Calculated properties

At the r2SCAN meta-GGA level, Zn₄Pd₁₅Sc (P4/mmm) shows an interband part of Im ε(ω) at a photon energy of 0.5 eV of 128, an interband part of Im ε(ω) at a photon energy of 0.75 eV of 53, an interband part of Im ε(ω) at a photon energy of 1 eV of 26, an interband part of Im ε(ω) at a photon energy of 1.25 eV of 19, an interband part of Im ε(ω) at a photon energy of 1.5 eV of 18 and an interband part of Im ε(ω) at a photon energy of 2 eV of 21.
According to r2SCAN meta-GGA, SnNi₄Lu (F-43m) has an interband part of Im ε(ω) at a photon energy of 3 eV of 13 and an interband part of Im ε(ω) at a photon energy of 5 eV of 10.
According to r2SCAN meta-GGA, La₅ON₄ (Immm) has an interband part of Im ε(ω) at a photon energy of 0.5 eV of 5.2, an interband part of Im ε(ω) at a photon energy of 0.75 eV of 1.3, an interband part of Im ε(ω) at a photon energy of 1 eV of 0.48, an interband part of Im ε(ω) at a photon energy of 1.25 eV of 0.26, an interband part of Im ε(ω) at a photon energy of 1.5 eV of 0.32 and an interband part of Im ε(ω) at a photon energy of 2 eV of 2.0.
According to r2SCAN meta-GGA, Cu₄PdLa (F-43m) has an interband part of Im ε(ω) at a photon energy of 3 eV of 12 and an interband part of Im ε(ω) at a photon energy of 5 eV of 9.7.
According to r2SCAN meta-GGA, AgYAs₂ (I4/mmm) has an interband part of Im ε(ω) at a photon energy of 0.5 eV of 14, an interband part of Im ε(ω) at a photon energy of 0.75 eV of 8.7, an interband part of Im ε(ω) at a photon energy of 1 eV of 11, an interband part of Im ε(ω) at a photon energy of 1.25 eV of 10, an interband part of Im ε(ω) at a photon energy of 1.5 eV of 10 and an interband part of Im ε(ω) at a photon energy of 2 eV of 13.
At the r2SCAN meta-GGA level, Sc₄GeSeS₂ (P2/m) shows an interband part of Im ε(ω) at a photon energy of 0.5 eV of 11, an interband part of Im ε(ω) at a photon energy of 0.75 eV of 15, an interband part of Im ε(ω) at a photon energy of 1 eV of 7.7, an interband part of Im ε(ω) at a photon energy of 1.25 eV of 7.3, an interband part of Im ε(ω) at a photon energy of 1.5 eV of 6.9 and an interband part of Im ε(ω) at a photon energy of 2 eV of 9.2.
At the r2SCAN meta-GGA level, Ga₃Mg₉Ba (C2/m) shows an interband part of Im ε(ω) at a photon energy of 3 eV of 8.0 and an interband part of Im ε(ω) at a photon energy of 5 eV of 2.0.
According to r2SCAN meta-GGA, Sn₃In₃Ca₂ (Pmmm) has an interband part of Im ε(ω) at a photon energy of 3 eV of 6.6 and an interband part of Im ε(ω) at a photon energy of 5 eV of 5.0.
At the r²SCAN+rVV10 level, AuCuTe₂ (C2/m) shows an interband part of Im ε(ω) at a photon energy of 0.5 eV of 17, an interband part of Im ε(ω) at a photon energy of 0.75 eV of 36, an interband part of Im ε(ω) at a photon energy of 1 eV of 21, an interband part of Im ε(ω) at a photon energy of 1.25 eV of 16, an interband part of Im ε(ω) at a photon energy of 1.5 eV of 17 and an interband part of Im ε(ω) at a photon energy of 2 eV of 20.
According to r2SCAN meta-GGA, IrLaRa₂O₆ (Fm-3m) has an interband part of Im ε(ω) at a photon energy of 0.5 eV of 1.7, an interband part of Im ε(ω) at a photon energy of 0.75 eV of 0.22, an interband part of Im ε(ω) at a photon energy of 1 eV of 0.03, an interband part of Im ε(ω) at a photon energy of 1.25 eV of 0.00, an interband part of Im ε(ω) at a photon energy of 1.5 eV of 0.00 and an interband part of Im ε(ω) at a photon energy of 2 eV of 0.64.
According to r2SCAN meta-GGA, Au4Sn (C2/m) has an interband part of Im ε(ω) at a photon energy of 0.5 eV of 55, an interband part of Im ε(ω) at a photon energy of 0.75 eV of 63, an interband part of Im ε(ω) at a photon energy of 1 eV of 62, an interband part of Im ε(ω) at a photon energy of 1.25 eV of 47, an interband part of Im ε(ω) at a photon energy of 1.5 eV of 36 and an interband part of Im ε(ω) at a photon energy of 2 eV of 17.
At the r²SCAN+rVV10 level, RhTe₅ (Cmmm) shows an interband part of Im ε(ω) at a photon energy of 3 eV of 8.3 and an interband part of Im ε(ω) at a photon energy of 5 eV of 3.7.
At the r2SCAN meta-GGA level, Al (Pm-3n) shows an interband part of Im ε(ω) at a photon energy of 0.5 eV of 297, an interband part of Im ε(ω) at a photon energy of 0.75 eV of 180, an interband part of Im ε(ω) at a photon energy of 1 eV of 113, an interband part of Im ε(ω) at a photon energy of 1.25 eV of 67, an interband part of Im ε(ω) at a photon energy of 1.5 eV of 34 and an interband part of Im ε(ω) at a photon energy of 2 eV of 16.
According to r2SCAN meta-GGA, AgAl4 (Immm) has an interband part of Im ε(ω) at a photon energy of 3 eV of 12 and an interband part of Im ε(ω) at a photon energy of 5 eV of 2.1.
At the r²SCAN+rVV10 level, Ta₃In₂Te₆ (R32) shows an interband part of Im ε(ω) at a photon energy of 0.5 eV of 3.5, an interband part of Im ε(ω) at a photon energy of 0.75 eV of 1.5, an interband part of Im ε(ω) at a photon energy of 1 eV of 3.5, an interband part of Im ε(ω) at a photon energy of 1.25 eV of 9.8, an interband part of Im ε(ω) at a photon energy of 1.5 eV of 9.5 and an interband part of Im ε(ω) at a photon energy of 2 eV of 11.
At the r2SCAN meta-GGA level, SrRu2Al9 (P6/mmm) shows an interband part of Im ε(ω) at a photon energy of 0.5 eV of 33, an interband part of Im ε(ω) at a photon energy of 0.75 eV of 19, an interband part of Im ε(ω) at a photon energy of 1 eV of 23, an interband part of Im ε(ω) at a photon energy of 1.25 eV of 22, an interband part of Im ε(ω) at a photon energy of 1.5 eV of 14 and an interband part of Im ε(ω) at a photon energy of 2 eV of 20.
At the r2SCAN meta-GGA level, CuWTa₂ (P4/mmm) shows an interband part of Im ε(ω) at a photon energy of 3 eV of 18 and an interband part of Im ε(ω) at a photon energy of 5 eV of 14.
According to r2SCAN meta-GGA, Sr5Ag3 (I4/mcm) has an interband part of Im ε(ω) at a photon energy of 3 eV of 3.2 and an interband part of Im ε(ω) at a photon energy of 5 eV of 2.2.
According to r2SCAN meta-GGA, MgTi4InC2 (P-6m2) has an interband part of Im ε(ω) at a photon energy of 3 eV of 14 and an interband part of Im ε(ω) at a photon energy of 5 eV of 10.
According to r2SCAN meta-GGA, Mg2Au8Al (Immm) has an interband part of Im ε(ω) at a photon energy of 0.5 eV of 85, an interband part of Im ε(ω) at a photon energy of 0.75 eV of 66, an interband part of Im ε(ω) at a photon energy of 1 eV of 46, an interband part of Im ε(ω) at a photon energy of 1.25 eV of 34, an interband part of Im ε(ω) at a photon energy of 1.5 eV of 22 and an interband part of Im ε(ω) at a photon energy of 2 eV of 13.
At the r2SCAN meta-GGA level, Zr8Sn4CN3 (P-3m1) shows an interband part of Im ε(ω) at a photon energy of 0.5 eV of 61, an interband part of Im ε(ω) at a photon energy of 0.75 eV of 36, an interband part of Im ε(ω) at a photon energy of 1 eV of 30, an interband part of Im ε(ω) at a photon energy of 1.25 eV of 21, an interband part of Im ε(ω) at a photon energy of 1.5 eV of 16 and an interband part of Im ε(ω) at a photon energy of 2 eV of 17.
At the r2SCAN meta-GGA level, Cu₇Ge₃ (C2/m) shows an interband part of Im ε(ω) at a photon energy of 0.5 eV of 112, an interband part of Im ε(ω) at a photon energy of 0.75 eV of 60, an interband part of Im ε(ω) at a photon energy of 1 eV of 41, an interband part of Im ε(ω) at a photon energy of 1.25 eV of 28, an interband part of Im ε(ω) at a photon energy of 1.5 eV of 20 and an interband part of Im ε(ω) at a photon energy of 2 eV of 15.
At the r2SCAN meta-GGA level, CrB-type GaLu shows an interband part of Im ε(ω) at a photon energy of 0.5 eV of 30, an interband part of Im ε(ω) at a photon energy of 0.75 eV of 28, an interband part of Im ε(ω) at a photon energy of 1 eV of 26, an interband part of Im ε(ω) at a photon energy of 1.25 eV of 21, an interband part of Im ε(ω) at a photon energy of 1.5 eV of 21 and an interband part of Im ε(ω) at a photon energy of 2 eV of 14.
At the r2SCAN meta-GGA level, RuFeCaB₂ (I-4m2) shows an interband part of Im ε(ω) at a photon energy of 3 eV of 13 and an interband part of Im ε(ω) at a photon energy of 5 eV of 7.0.